Compound; Symmetry; Case; Functional; Remark; Energy of formation [eV]
Sr₃Pt₄Zn₄; No. 121; neutral point defect V_Sr, 33-atom cell, chemical potentials of the pure elements; r2SCAN; doubtful; 3.44
RbGeF₂Cl; No. 11; neutral point defect V_Rb, 40-atom cell, chemical potentials of the pure elements; PBEsol; -; 4.38
Sn₅Ge₄Si; No. 8; neutral point defect V_Sn (site 1 of 5), 30-atom cell, chemical potentials of the pure elements; HSE06; doubtful: it includes the strain energy of another functional's geometry; 2.44
Mo₃VTe₈; No. 187; neutral point defect v_Te (site 3 of 4), 36-atom cell, chemical potentials of the pure elements; HSE06; doubtful: it includes the strain energy of another functional's geometry; 1.79
Pb₇S₂Se₂Te₃; No. 2; neutral point defect Pb_Se, 28-atom cell, chemical potentials of the pure elements; LDA; doubtful: it includes the strain energy of another functional's geometry; 2.59
Hf₃Sn₂Se₅Te₅; No. 1; neutral point defect Teᵢ, 30-atom cell, chemical potentials of the pure elements; r²SCAN+D3(BJ); -; 1.44
GaAl₄P₂As₃; No. 44; neutral point defect V_Al (site 2 of 4), 30-atom cell, chemical potentials of the pure elements; r2SCAN; -; 4.92
BaRhBiO₆; No. 149; neutral point defect Baᵢ, 27-atom cell, chemical potentials of the pure elements; AM05; doubtful: it includes the strain energy of another functional's geometry; -4.07
InGa5P2As4; Pmm2; neutral Ga-on-P antisite (site 2 of 2), 24-atom cell, from the pure elements; r2SCAN; -; 2.47
LaNiBi; No. 216; neutral point defect V_Bi, 24-atom cell, chemical potentials of the pure elements; LDA; doubtful: it includes the strain energy of another functional's geometry; 3.77
Y₃GeTe₂; No. 71; neutral point defect V_Te, 30-atom cell, chemical potentials of the pure elements; r2SCAN; -; 4.12
Sr₂Rh₃PdGe₄; No. 115; neutral point defect Geᵢ, 30-atom cell, chemical potentials of the pure elements; HSE06; doubtful: it includes the strain energy of another functional's geometry; 1.44
TaNb₁₄Sb; No. 123; neutral point defect V_Nb (site 1 of 5), 32-atom cell, chemical potentials of the pure elements; AM05; doubtful: it includes the strain energy of another functional's geometry; 3.36
Hf2NbS3Te3; P3m1; neutral Te vacancy (site 3 of 3), 36-atom cell, from the pure elements; MACE-MPA-0 (machine-learned potential); doubtful: it includes the strain energy of another functional's geometry; 1.84
CaRuBi₂O₈; No. 10; neutral point defect Ca_Bi, 24-atom cell, chemical potentials of the pure elements; MACE-MPA-0 (machine-learned potential); doubtful; -2.80
CsTlZn₂Sb₂; No. 164; neutral point defect Zn_Sb, 24-atom cell, chemical potentials of the pure elements; r2SCAN; -; 2.12
Ca5MnP4; Cm; neutral Mn-on-Ca antisite (site 3 of 5), 30-atom cell, from the pure elements; LDA; "not the ground state; doubtful: it includes the strain energy of another functional's geometry"; 3.96
WMo2VTe8; Pmm2; neutral Te vacancy (site 3 of 4), 24-atom cell, from the pure elements; vdW-DF-cx; doubtful: it includes the strain energy of another functional's geometry; 2.39
SrRh₂P₂; No. 154; neutral point defect V_Rh (site 1 of 2), 30-atom cell, chemical potentials of the pure elements; r²SCAN+D3(BJ)-ATM; -; 2.97
Ca₂Ir₃AuGe₄; No. 115; neutral point defect V_Au, 40-atom cell, chemical potentials of the pure elements; rSCAN; doubtful: it includes the strain energy of another functional's geometry; -0.07
HfTi₃C₂N₂; No. 166; neutral point defect Oᵢ, 32-atom cell, chemical potentials of the pure elements; SevenNet-0 (machine-learned potential); -; -0.05
Ca₂Zn₇Al; No. 115; neutral point defect Caᵢ, 30-atom cell, chemical potentials of the pure elements; LDA; doubtful: it includes the strain energy of another functional's geometry; 0.81
In₆GaN₇; No. 44; neutral point defect Gaᵢ, 28-atom cell, chemical potentials of the pure elements; r2SCAN; -; 4.38
YInSnBr₆; No. 149; neutral point defect Snᵢ, 27-atom cell, chemical potentials of the pure elements; PBEsol; -; 1.56
Al₂BP₃; No. 8; neutral point defect V_B (site 2 of 2), 72-atom cell, chemical potentials of the pure elements; PBEsol; doubtful; 2.49
Ga₈As₇Sb; No. 156; neutral point defect V_As (site 5 of 7), 48-atom cell, chemical potentials of the pure elements; r2SCAN; doubtful; 3.53
Ge₆SSe₃Te₂; No. 1; neutral point defect Sᵢ, 36-atom cell, chemical potentials of the pure elements; PBEsol; -; 1.33
Sn₄Si₄CGe₇; No. 6; neutral point defect V_Si (site 3 of 4), 32-atom cell, chemical potentials of the pure elements; r2SCAN; -; 1.44
La₂Al₂Ge; No. 63; neutral point defect V_La (12-fold site), 30-atom cell, chemical potentials of the pure elements; r2SCAN; -; 3.86
GaBAs₂; No. 156; neutral point defect V_As (next to 1 B and 3 Ga), 36-atom cell, chemical potentials of the pure elements; r2SCAN; -; 1.60
PBr₅; No. 57; neutral point defect V_Br (site 1 of 4), 48-site supercell, μ_Br at the Br-rich limit; HSE06; doubtful: it includes the strain energy of another functional's geometry; 1.70
Sc2ZnSnN4; Pm; neutral Sn vacancy, 32-atom cell, from the pure elements; mBEEF; doubtful: it includes the strain energy of another functional's geometry; 6.44